Ti₂NiAs in P2₁/m, monoclinic, (0 1 0) facet, 7.1 Å slab; hybrid DFT (HSE06); density of electronic states g(E) within roughly 0.2 eV on either side of the Fermi level 0.585 states/eV per atom
Ba₅Sr₄Mg in P4/mmm, tetragonal, (1 0 1) facet, 12.9 Å slab; DFT (r2SCAN) (remark: doubtful); density of electronic states g(E) within roughly 0.2 eV on either side of the Fermi level 1.600 states/eV per atom
Mg2LaAs2, (10-11) film, about 10 Å thick (on the ordered crystal's own axes); vdW-DF; density of electronic states g(E) within roughly 0.2 eV on either side of the Fermi level 0.469 states/eV per atom
SrAgCu in P-6m2; WC; density of electronic states g(E) within roughly 0.2 eV on either side of the Fermi level 0.377 states/eV per atom; mean Fermi velocity ⟨vF⟩ 7.400 10⁵ m/s
Pt₇AlGe₂ in I4/mmm, tetragonal, (1 0 0) facet, 6.0 Å slab; r2SCAN+D3(BJ)-ATM; density of electronic states g(E) within roughly 0.2 eV on either side of the Fermi level 0.399 states/eV per atom
AuZnGe in F4̄3m, cubic, (1 1 0) facet, 6.4 Å slab; optB88-vdW; density of electronic states g(E) within roughly 0.2 eV on either side of the Fermi level 0.324 states/eV per atom
Ag₃Cu₂Al₂ in R3m, rhombohedral, (112̄0) facet, 5.6 Å slab; DFT-PBEsol (remark: doubtful); density of electronic states g(E) within roughly 0.2 eV on either side of the Fermi level 0.324 states/eV per atom
LaBi3 in I4/mmm; LDA (VWN); density of electronic states g(E) within roughly 0.2 eV on either side of the Fermi level 0.728 states/eV per atom; mean Fermi velocity ⟨vF⟩ 6.507 10⁵ m/s
MnPt₇Si₂ in I4/mmm, tetragonal, (1 0 0) facet, 5.9 Å slab; hybrid DFT (HSE06) (remark: not the ground state); density of electronic states g(E) within roughly 0.2 eV on either side of the Fermi level 0.321 states/eV per atom; spin polarisation in the vicinity of the Fermi level 1.77 %; highest spin magnetic moment among all atomic sites 4.528 μB
TaW₂Mo₂ in R3̄m, rhombohedral; DFT (LDA); density of electronic states g(E) within roughly 0.2 eV on either side of the Fermi level 0.437 states/eV per atom
Pt₈Ag in P3̄1m, trigonal, (0001) facet, 20.4 Å slab; MS1; density of electronic states g(E) within roughly 0.2 eV on either side of the Fermi level 1.501 states/eV per atom
Zn4Al3 in P63/m, (0001) surface, 4.6 Å film; DFT (r2SCAN) (remark: doubtful); density of electronic states g(E) within roughly 0.2 eV on either side of the Fermi level 0.418 states/eV per atom
Ca₂Ag in I4/mmm, tetragonal; HISS; density of electronic states g(E) within roughly 0.2 eV on either side of the Fermi level 0.697 states/eV per atom; mean Fermi velocity ⟨vF⟩ 5.721 10⁵ m/s
YbMn₂Ge₂ in I4/mmm, tetragonal, (1 0 0) facet, 3.9 Å slab; hybrid DFT (HSE06); density of electronic states g(E) within roughly 0.2 eV on either side of the Fermi level 0.309 states/eV per atom; spin polarisation in the vicinity of the Fermi level 40.16 %; highest spin magnetic moment among all atomic sites 3.830 μB
Zr5C4N in Immm, (010) surface, 7.0 Å film; SG4; density of electronic states g(E) within roughly 0.2 eV on either side of the Fermi level 0.215 states/eV per atom
SrMg₂AuGa in I4mm, tetragonal; DFT-PBEsol; density of electronic states g(E) within roughly 0.2 eV on either side of the Fermi level 0.620 states/eV per atom
Sc4ZrCu5 in P4/mmm, (101) surface, 12.6 Å film; r2SCAN+rVV10; density of electronic states g(E) within roughly 0.2 eV on either side of the Fermi level 0.853 states/eV per atom
Sc₂BiO in P4/nmm, tetragonal, (1 0 0) facet, 10.5 Å slab; r2SCAN+rVV10; density of electronic states g(E) within roughly 0.2 eV on either side of the Fermi level 0.561 states/eV per atom
BaMnPF in P4/nmm; DFT-PBEsol; density of electronic states g(E) within roughly 0.2 eV on either side of the Fermi level 0.600 states/eV per atom; spin polarisation in the vicinity of the Fermi level -73.58 %; highest spin magnetic moment among all atomic sites 1.252 μB
B2 SmTl; r2SCAN+SOC; density of electronic states g(E) within roughly 0.2 eV on either side of the Fermi level 3.988 states/eV per atom; highest spin magnetic moment among all atomic sites 5.395 μB; largest single-atom μ_orb (magnitude) 0.855 μB
BaMnRuP₂ in I4̄m2, tetragonal, (1 0 0) facet, 7.8 Å slab; DFT-PBEsol; density of electronic states g(E) within roughly 0.2 eV on either side of the Fermi level 0.676 states/eV per atom; spin polarisation in the vicinity of the Fermi level -27.85 %; highest spin magnetic moment among all atomic sites 2.781 μB
TiV2N in P4/nmm, (100) surface, 4.5 Å film; DFT (r2SCAN); density of electronic states g(E) within roughly 0.2 eV on either side of the Fermi level 0.839 states/eV per atom
Ta₂V₂C₃ in C2/m, monoclinic, (0 0 1) facet, 5.0 Å slab; r2SCAN+SOC; density of electronic states g(E) within roughly 0.2 eV on either side of the Fermi level 0.497 states/eV per atom
LaRhPdIn₂ in P4/nmm, tetragonal, (1 0 0) facet, 9.1 Å slab; hybrid DFT (HSE06); density of electronic states g(E) within roughly 0.2 eV on either side of the Fermi level 0.482 states/eV per atom
BaRh₂GaAs in I4mm, tetragonal; hybrid DFT (HSE06); density of electronic states g(E) within roughly 0.2 eV on either side of the Fermi level 0.203 states/eV per atom
Ta₂Mo in I4/mmm, tetragonal; hybrid DFT (HSE06); density of electronic states g(E) within roughly 0.2 eV on either side of the Fermi level 0.796 states/eV per atom; mean Fermi velocity ⟨vF⟩ 5.501 10⁵ m/s
RuCoNi in Pmm2, orthorhombic, (0 1 0) facet, 8.9 Å slab; vdW-DF-cx; density of electronic states g(E) within roughly 0.2 eV on either side of the Fermi level 1.498 states/eV per atom; spin polarisation in the vicinity of the Fermi level -29.25 %; highest spin magnetic moment among all atomic sites 1.598 μB
Ti₅Te₄ in I4/m, tetragonal; HISS; density of electronic states g(E) within roughly 0.2 eV on either side of the Fermi level 0.509 states/eV per atom
Pd₃Ge in Pnma, orthorhombic, (0 1 0) facet, 11.6 Å slab; r2SCAN+SOC; density of electronic states g(E) within roughly 0.2 eV on either side of the Fermi level 0.444 states/eV per atom
LaAuAs in P6₃/mmc, hexagonal, (112̄0) facet, 6.6 Å slab; hybrid DFT (HSE06); density of electronic states g(E) within roughly 0.2 eV on either side of the Fermi level 0.475 states/eV per atom
BaCu₂Al, (10-10) film, around 7 Å in thickness, indices relative to the ordered structure's axes, outermost Cu exchanged for Co; HSE12s (remark: doubtful: the run may have ended in a false, metastable or unconverged electronic or spin state); density of electronic states g(E) within roughly 0.2 eV on either side of the Fermi level 0.579 states/eV per atom
ordered W₀.₇₅Mo₀.₂₅C in Imm2, orthorhombic; MVS; density of electronic states g(E) within roughly 0.2 eV on either side of the Fermi level 0.133 states/eV per atom